Calculated properties

| formula | symmetry | system | method | remark | result |
|---|---|---|---|---|---|
| a-Si3N4 surface bearing 4.3 NH2 groups and 4.3 NH groups per nm² | - | tricarbonyl(2,3-dimethylbutadiene)ruthenium adsorbed on a full inhibitor layer of acetylacetone (enol) (bound by Hacac + NH2* → C5H7O2* + NH3; 3.4 per nm²), less one molecule per cell,, supercell area 1.16 nm², p_gas = 10 Pa | transition-state theory on rev-vdW-DF2//r2SCAN+rVV10 | not checked against measurements; one patch of a glass that a learned potential made; the slab has a lower form; with estimated vibrations | lg θ_eq for molecular adsorption at 250 °C, with no reactions considered -8.5 |
| rhodium aluminide | Pm-3m, #221 | F randomly substituted for Rh, 6% of Rh sites, equivalent to 2.8 per 100 total lattice sites | DFT-PBEsol | many defects may have changed form on relaxing | smallest nearest-neighbour separation between fluorine atoms 2.18 Å; minimum interatomic distance r_min for F-Rh pairs 2.46 Å; minimum interatomic distance r_min for F-Al pairs 1.89 Å; smallest nearest-neighbour separation between rhodium atoms 2.83 Å; minimum interatomic distance r_min for Rh-Al pairs 2.45 Å; smallest nearest-neighbour separation between aluminum atoms 2.72 Å |
| gaseous TiCl(NMe2)3 | - | - | PBE0-D3(BJ) | - | r(Ti-Cl) between the central atom and the ligand 2.274 Å; r(Ti-N) between the central atom and the ligand 1.872 Å; q(Ti) of the central atom, IAO 1.26 e; Q_Bader of the central Ti 2.08 e |
| N on O's site with added F near the interface of amorphous Al2O3 on amorphous InGaZnO4 | - | 0.2 Å into the amorphous InGaZnO4 from interface 1 | hybrid DFT (HSE06) | one site in one model; one charge is only metastable; the glass itself may hold the carrier; includes a wider rearrangement of the stack; its depth differs with its charge; this method missed its lab check | (+4/+3) charge transition level above the a-InGaZnO4 VBM 3.21 eV; (+4/+1) charge transition level above the a-InGaZnO4 VBM 2.63 eV |
| hydroxylated (-111) surface of monoclinic HfO2 with 2.3 terminal and 2.3 bridging OH groups per nm² | - | surface Hf atom (bonded to 6 O, and to O of the adsorbate; 2.0 Å below the adsorbate-free surface's top heavy atom) beside reacted SiMe3(OMe) (split into C3H9Si (on O) and CH3O (on Hf)), 0.76 nm⁻² coverage | r2SCAN ΔSCF on r2SCAN+rVV10 geometries | its lab check passed, but had no case like this; its calibration, in a metal, may not carry over; other products may be lower; less sure for a transition metal in a compound | Hf 4f7/2 BE (vs. E_vac of the adsorbate-free surface, one-point calibration to experiment) 21.17 eV |
| isolated neutral Si–Re atom pair | - | head-on impact, CM-frame energies, lowest electronic state obtained | scalar-relativistic CCSD(T) | not checked against measurements; lacks spin-orbit coupling, which matters here; less sure, as one determinant describes the pair poorly | minimum approach distance at an energy of 30 eV 1.305 Å |
| TiI3 on the mixed nitrogen/titanium-terminated TiN (100) surface | - | - | rev-vdW-DF2 | - | ΔZPVE on adsorption 0.02 eV; net charge of the adsorbed species by Bader analysis -0.32 e; Δφ on adsorption at 1.07 nm² per adsorbate 1.06 eV; highest adsorbate normal-mode frequency (harmonic approximation) 301 cm^-1 |
| gas-phase reaction Hf(iPr)(NMe2)3 → Hf(NMe2)3 + iPr | - | - | a collision-limit estimate on PBE0-D3(BJ) | not checked against measurements | upper limit of log10 k∞ (k∞ in s⁻¹) at 200 °C -10.6; upper limit of log10 k∞ (k∞ in s⁻¹) at 300 °C -5.3; upper limit of log10 k∞ (k∞ in s⁻¹) at 400 °C -1.6 |
| isolated neutral I–Hg atom pair | - | lowest electronic state obtained, classical binary collision, repulsive part of the potential only, energy in the centre-of-mass frame | scalar-relativistic MP2 | not checked against measurements | elastic momentum-transfer cross section Q_m at 100 eV 5.98 Å²; elastic momentum-transfer cross section Q_m at 300 eV 3.97 Å²; elastic momentum-transfer cross section Q_m at 1000 eV 2.32 Å²; elastic momentum-transfer cross section Q_m at 3000 eV 1.29 Å² |
| (100)-oriented Si substrate (2×1, every dimer atom bonded to one Cl) relative to an amorphous SiO2 substrate (4.1 OH/nm²) | - | initial uptake of SnCl4 with no inhibitor, precursor partial pressure 10 Pa | transition-state theory on rev-vdW-DF2//r2SCAN+rVV10 (no better than guessing on published processes) | this method missed its lab check on sticking probabilities; first steps on ideal surfaces, not a film's selectivity; one patch of a glass that a learned potential made; the limits are for a further step that takes 1 s or no time; the slab has a lower form; this approach missed its lab check on selectivity; uptake on Cl-terminated Si may be too low; uptake on SiO2 may be too low | lower limit of log₁₀[r_uptake(Cl-terminated Si)/r_uptake(SiO2)] at 250 °C -23.3; lower limit of log₁₀[r_uptake(Cl-terminated Si)/r_uptake(SiO2)] at 400 °C -20.8; lower limit of log₁₀[r_uptake(Cl-terminated Si)/r_uptake(SiO2)] at 550 °C -19.2; upper bound of log₁₀ of the uptake rate on chlorine-terminated silicon relative to SiO2 at 250 °C -15.7; upper bound of log₁₀ of the uptake rate on chlorine-terminated silicon relative to SiO2 at 400 °C -11.9; upper bound of log₁₀ of the uptake rate on chlorine-terminated silicon relative to SiO2 at 550 °C -9.6 |
| a-SiO2 (4.1 OH/nm²) | - | reaction O-H* + ZrCl4 → O-ZrCl3* + HCl, supercell area 1.45 nm², p_gas = 10 Pa | transition-state theory on r2SCAN+rVV10 | this method missed its lab check on sticking probabilities; one patch of a glass that a learned potential made; the slab has a lower form | activation energy of the reaction from the adsorbed state, from the local Arrhenius slope at 250 °C 0.49 eV; log₁₀ of the Arrhenius prefactor for the surface reaction starting from the adsorbed state, in s⁻¹, at 250 °C 12.5; common logarithm of the forward reaction rate coefficient (per second, from the adsorbed state) at 250 °C 7.9; log10 of the back-reaction rate constant in s⁻¹ at 250 °C 10.0; log10 of the probability of reaction per gas-surface collision at 250 °C 0.0 |
| parallel bilayer of boron phosphide on WS2 in AbA Ab stacking | - | registry given bottom first, anions in caps, strained to a shared lattice constant a | HSE06-D3(BJ) on r2SCAN+rVV10 geometries | not checked against measurements | ΔV (top vacuum − bottom vacuum) 44.6 mV |
| conversion of [Mg(H2O)6]²⁺ to dissolved [Mg(C3H2O4)(H2O)4] in water with uptake of one C3H2O4²⁻ and loss of 2 H2O | - | ligand, in any protonation state: malonate | r2SCAN-D4/SMD//B3LYP-D4 with no outer waters | the same calculation in ωB97M-V/SMD missed its lab check; the method's mean absolute error on like measurements is 8.8 log units | binding constant expressed as log10 K at 25 °C 11.4 |
| decomposition of adsorbed Al(CH3CH(CH2)CH3)Cl to adsorbed AlCl and CH3CH(CH2)CH3 on the Al/Ir termination of IrAl(110) | - | - | harmonic transition-state theory on r2SCAN+rVV10//rev-vdW-DF2 | the same calculation in rev-vdW-DF2 missed its lab check on barriers | log10(k_f/s⁻¹) at 200 °C 8.4; log10(k_f/s⁻¹) at 300 °C 9.1; log10(k_f/s⁻¹) at 400 °C 9.5; log₁₀(k_−1/s⁻¹), reverse step, per site with θ = 1 for each reacting adsorbate, T = 300 °C 6.2 |
| dissociation step *SiF3CH3 → *CH3 + *SiF3 on the (110) facet of W | - | - | RPBE//rev-vdW-DF2 | DFT didn't follow the whole path; the reactant is unbound in this method, so this means little | forward barrier E_a,fwd, referenced to the adsorbed reactant 1.01 eV |
| OH/H-terminated Si(100)-(2×1) (one of each per dimer, all OH on the same side of the dimer row) | - | band of the umbrella of CH3 bonded to Si (3 modes per cell) at the reacting site after the step O-H* + SiMe3(NMe2) → O-SiMe3* + HNMe2, lateral cell size 1.2 nm² | r2SCAN+rVV10 | the product may have lower forms | intensity-weighted mean harmonic frequency 1263 cm^-1; vibrational wavenumber in the harmonic approximation with hydrogen exchanged for deuterium 1009 cm^-1 |